Computed values

Crystal  Symmetry  System  Theory  Remark  Result
cubic beryllium selenide (BeSe)  F-43m  four-layer hexagonal inclusion on (111), two interfaces together, periodic repeat of 57 Å  TASK on r2SCAN geometries  not checked against measurements; a shift away from the gap comes only from the repetition  calculated band gap narrowing -0.003 eV; valence band edge relative to the perfect crystal's 0.034 eV; conduction band edge relative to the perfect crystal's 0.037 eV
monoclinic HfO2(-111), hydroxylated (2.3 nm⁻² terminal OH, 2.3 nm⁻² bridging OH, 2.3 nm⁻² H2O)  -  etch step *Hf + *OH + HF(g) + HF(g) → *Hf-F + HF(g) + H2O(g) (HF turning OH into H2O, with a second HF as the proton's relay), cell area 1.31 nm²  r2SCAN+rVV10  the saddle covers only a later part of the step  lower bound on the transition state's imaginary frequency 133 cm-1
gaseous RhCp2  -  name: bis(cyclopentadienyl)rhodium  ωB97M-V without VV10//ωB97X-D3(BJ)  not checked against measurements  mean static electronic polarizability 20.8 Å³
one adsorbed Ru atom on an Os(0001) substrate  -  -  transition-state theory on PBEsol with r2SCAN+rVV10's prefactor  the same calculation in r2SCAN+rVV10 missed its lab check on barriers; functionals disagree on its spin  rate per path of hopping in the easiest direction (25 °C) 23 s⁻¹; rate per path of hopping in the easiest direction (100 °C) 4000 s⁻¹; rate per path of hopping in the easiest direction (250 °C) 1.4e+06 s⁻¹; rate per path of hopping in the easiest direction (400 °C) 3.6e+07 s⁻¹
reaction AlCpI2* → AlI2* + (Cp)* on Al-terminated θ-CuAl2(001)  -  -  harmonic transition-state theory on r2SCAN+rVV10//rev-vdW-DF2  the same calculation in rev-vdW-DF2 missed its lab check on barriers; an adsorbate has partly split  log10 of the forward rate constant in s⁻¹ (200 °C) 5.9; log10 of the forward rate constant in s⁻¹ (300 °C) 6.7; log10 of the forward rate constant in s⁻¹ (400 °C) 7.3
O vacancy in the vicinity of the a-InGaZnO4/a-SiO2 interface (model no. 2)  -  1.3 Å into the amorphous InGaZnO4 from interface 2, total charge +2, reaction: H in the O vacancy + H on a nearby anion → the vacancy + H2  HISS  one path at one site in one model; not checked against measurements  reverse barrier 0.25 eV
alpha-Al2O3  -  aluminum-site iron (Fe_{Al}), overall spin moment 4 μB when the defect charge is -1, 3 μB when it is -2  r²SCAN  -  mass-weighted displacement ΔQ between the charge states (-1/-2) 1.54 amu^½ Å; largest displacement of an atom between the charge states (-1/-2) 0.14 Å
Si–Si bond oxidation in Si(OH)3-SiH3 (Si cluster model) by aqueous HO2⁻  -  3 additional explicit water molecules, 1 M etchant, stepwise oxidation  r2SCAN-D4/SMD//B3LYP-D4  this method missed its lab check  Gibbs energy of the reactant complex relative to the separated reactants (25 °C) -17.5 kJ/mol; Gibbs energy of the first transition state relative to the separated reactants (Si-O forms, 25 °C) 10.7 kJ/mol; Gibbs energy of the intermediate relative to the separated reactants (adduct, 25 °C) -2.3 kJ/mol; Gibbs energy of the second transition state relative to the separated reactants (Si-O forms, Si-Si breaks, O-O breaks and H transfer, 25 °C) -13.3 kJ/mol; Gibbs energy of the product complex relative to the separated reactants (25 °C) -554.7 kJ/mol
HCN* → CH* + N* on W(110)  -  -  rev-vdW-DF2  this method missed its lab check  activation barrier from the adsorbed reactant 0.97 eV; energy of the transition state relative to the gas-phase reactant -2.64 eV
gaseous GaClBr2  -  name: dibromochlorogallium  binary-encounter-Bethe (BEB) theory on Hartree-Fock orbitals with an ωB97M-V threshold  not checked against measurements  total electron-impact ionization cross section at 100 eV 12.3 Å²; total electron-impact ionization cross section at 200 eV 9.57 Å²; total electron-impact ionization cross section at 500 eV 5.63 Å²; total electron-impact ionization cross section at 1000 eV 3.45 Å²
amorphous SiO2 with a methylated surface, used as a model of SiOCH, having 2.8 Si-CH3 and 1.4 OH per square nanometer  -  reaction O-H* + Ru(tmm)(CO)3 → O-Ru(CO)3(tmm·H)* (Ru(tmm)(CO)3 = tricarbonyl(trimethylenemethane)ruthenium) at a full inhibitor layer of butyltrihydroxysilane (bound by Si(nBu)(OH)3 → SiC4H11O3* + H*; 2.8 per nm²), in-plane cell area 1.45 nm², pressure of the gas 10 Pa  transition-state theory on HSE06-D3(BJ)//r2SCAN+rVV10  not checked against measurements; from a constrained structure, not a true saddle; one patch of a glass that a learned potential made; the slab may have a lower form; the true top may be higher; with estimated vibrations  log10 of the rate constant of the reaction from the adsorbed state in s⁻¹ (250 °C) -9.4
amorphous In-Zn oxide (In:Zn = 1:1)  -  O atom (bonded to 2 In and 1 Zn; 3.77 Å from the defect) at an O vacancy (charge 0; the missing O was bonded to 4 In; nearest metals In at 1.9 Å, In at 2.1 Å, In at 2.2 Å, In at 2.4 Å and Zn at 3.5 Å)  r²SCAN  not checked against measurements; a learned potential made the glass; it may ionize in a larger cell; with the core hole its sign may differ  initial-state O 1s binding-energy shift (relative to its element's mean in the defect-free film) -0.01 eV; initial-state O 1s binding-energy shift (relative to the same atom without the defect) -0.06 eV
P at the Σ9 (221)[1-10] symmetric tilt grain boundary in fcc Ir  -  1.13 solute atoms per nm²  r²SCAN  this method missed its lab check  segregation energy from its most stable site in bulk Ir (negative if bound) (most stable site) -2.12 eV
fluorite-type CoSi2  Fm-3m  Cu on Co's site next to a vacancy of Co, in the lowest form on its migration path  r²SCAN  a rival form or path lies close; not checked against measurements  lowest principal value of the elastic dipole (positive if it expands the crystal) -2.0 eV; middle principal value of the elastic dipole (positive if it expands the crystal) -0.9 eV; highest principal value of the elastic dipole (positive if it expands the crystal) -0.5 eV
NH2 adsorbed on CH3-terminated Si(111), with one CH3 on each top Si atom  -  non-dissociative adsorption, θ = 0.87 nm⁻²  HSE06-D3//r2SCAN+rVV10  not checked against measurements; at best metastable, as a reacted form is lower in r2SCAN+rVV10; a bond of the surface opens  adsorption energy (negative if bound) -0.28 eV
supported W_2 cluster on a (2×1)-reconstructed Si0.5Ge0.5(100) slab with fully H-capped dimers (one H on each of the two atoms)  -  lowest energy found, reactions with the surface allowed  GGA-PBEsol  the same calculation in r2SCAN+rVV10 missed its lab check; it reacts with the surface, and a lower structure may well be missing  binding energy per atom against isolated adatoms (positive if bound) 1.11 eV; energy per atom relative to the bulk metal 2.57 eV; binding energy per atom against free atoms (positive if bound) 6.57 eV
non-crystalline In–Ga–Zn oxide with [In]:[Ga]:[Zn] = 1:1:2  -  In atom (bonded to 6 O; 3.74 Å from the defect) at an O vacancy (charge +2; the missing O was bonded to 1 In, 1 Ga and 2 Zn; nearest metals Zn at 1.7 Å, In at 2.3 Å, Ga at 2.5 Å, Zn at 3.1 Å and Zn at 3.3 Å)  LAK on r2SCAN geometries  such values missed their lab check, which had only other elements; a learned potential made the glass; includes a lasting rearrangement of the glass  quadrupole coupling C_Q of ¹¹⁵In 74 MHz
isolated neutral P–Ta atom pair  -  lowest electronic state found, positive when Ta carries the partial positive charge  scalar-relativistic r2SCAN  -  dipole moment (0.25 Å apart) 3.90 D; dipole moment (0.3 Å apart) 2.98 D; dipole moment (0.35 Å apart) 1.29 D; dipole moment (0.4 Å apart) -0.98 D; dipole moment (0.45 Å apart) 0.65 D; dipole moment (0.5 Å apart) 2.65 D
surface reaction H2O2(ads) + Cl(ads) → OOH(ads) + HCl(ads) on Rh(111)  -  -  harmonic transition-state theory on rev-vdW-DF2  this method missed its lab check on barriers; a bond is so stretched that an adsorbate may be little more than its pieces; only an estimate, as no saddle converged  log10 of the backward rate constant in s⁻¹ (300 °C, per site at unit coverages) 11.6
orthorhombic zirconium silicide (ZrSi2)  Cmcm  -  PBEsol + defect scattering theory  not checked against measurements; may not be converged with the cell's size  residual resistivity per at.% of excess Zr (dilute limit, with Si vacancy as the compensating defect, at the 4c Si site whose nearest neighbor is Si at 2.39 Å) 94.8 μΩ cm
non-crystalline In–Ga–Zn oxide with [In]:[Ga]:[Zn] = 1:1:4  -  Zn atom (neighbours O at 1.91, 1.94, 1.97 and 2.08 Å; nearest metal Zn at 2.92 Å; 3.63 Å from the defect) at interstitial H (charge 0; as H on metal; nearest metals Zn at 1.8 Å, Zn at 1.9 Å, Zn at 2.9 Å, Zn at 2.9 Å and Ga at 3.2 Å)  HSE06 on r2SCAN geometries  a learned potential made the glass; this form is never the stable one in HSE06  net s spin on the atom (in its PAW sphere) -0.001 electrons; net p spin on the atom (in its PAW sphere) 0.001 electrons; net d spin on the atom (in its PAW sphere) 0.006 electrons
F_O in amorphous Ga-Zn oxide (Ga:Zn = 1:1)  -  charge -1, as a fluoride ion, with two electrons trapped near it, with F bonded to Ga at 2.04 Å, Zn at 2.07 Å  r²SCAN  a learned potential made the glass; in a larger cell the conduction band may take its electrons  highest harmonic wavenumber of the defect's atoms, with the host held 334 cm-1; Bader charge of that F -0.82 e
gaseous Ga(MeCp)  -  name: (methylcyclopentadienyl)gallium  ωB97X-D3(BJ)  -  shortest Ga-C distance (center to ligand) 2.392 Å; longest Ga-C distance (center to ligand) 2.407 Å
the reaction AlH3* → AlH2* + H* on Al/Sc-terminated Al3Sc(111)  -  -  rev-vdW-DF2  this method puts whole depositions too far uphill  reaction energy (each species adsorbed separately) -0.38 eV
reaction Ir(acac)* → Ir(CH3C(O)CHC(CH2)O)* + H* on Al/Ir-terminated IrAl(110)  -  acac: acetylacetonate  harmonic transition-state theory on r2SCAN+rVV10//rev-vdW-DF2  the same calculation in rev-vdW-DF2 missed its lab check on barriers  log10 of the forward rate constant in s⁻¹ (200 °C) 6.5; log10 of the forward rate constant in s⁻¹ (300 °C) 7.5; log10 of the forward rate constant in s⁻¹ (400 °C) 8.3; log10 of the backward rate constant in s⁻¹ (300 °C, per site at unit coverages) 3.8
formation of cyclo[C(CHCH)CHCHCHCHCH]* and H* from cyclo[C(CHCH2)CHCHCHCHCH]* on the Mo(321) facet  -  -  harmonic transition-state theory on RPBE//rev-vdW-DF2  -  log10 of the forward rate constant in s⁻¹ (200 °C) 2.8; log10 of the forward rate constant in s⁻¹ (300 °C) 4.6; log10 of the forward rate constant in s⁻¹ (400 °C) 5.9; log10 of the backward rate constant in s⁻¹ (300 °C, per site at unit coverages) 1.7; log10 of the reaction probability per collision from the gas (300 °C) 0.0
aqueous [Sn(OH)6]²⁻  -  octahedral, singlet  ωB97M-V/SMD//B3LYP-D4 with no outer waters  -  lowest Wiberg bond order from Sn to hydroxide 0.49; highest Wiberg bond order from Sn to hydroxide 0.50
gaseous RuO3  -  name: ruthenium trioxide  CCSD(T)//ωB97X-D3(BJ)  not checked against measurements; spin-contaminated  adiabatic ionization energy 10.96 eV
gaseous ZrCl3(NSi2H6)⁺  -  doublet, cation of: trichloro(disilylamido)zirconium  ωB97X-D3(BJ)  -  zero-point energy 1.620 eV
MgO  Fm-3m  C on Mg's site, charge -2, 2 unpaired electrons, C relaxed off the site, like an interstitial beside a vacancy  GGA-PBEsol  -  distance from C to O (the 4th to 5th nearest O among the neighbors of C and of its starting site) 2.87 Å; stretching force constant between C and O (the 4th to 5th nearest O among the neighbors of C and of its starting site) 1.4 eV/Å²; distance from C to O (the 6th nearest O among the neighbors of C and of its starting site) 3.65 Å; stretching force constant between C and O (the 6th nearest O among the neighbors of C and of its starting site) -0.1 eV/Å²
the gas-phase dissociative electron attachment e⁻ + BCl2(NHMe) → BCl(NHMe) + Cl⁻  -  -  CCSD(T)//ωB97X-D3(BJ)  not checked against measurements  thermochemical threshold energy at 0 K 1.63 eV
an isolated pair of neutral Cu and Sb atoms  -  lowest electronic state found, spin-unrestricted  scalar-relativistic LDA  unlike r2SCAN's  net number of unpaired spins (0.4 Å apart) 0.00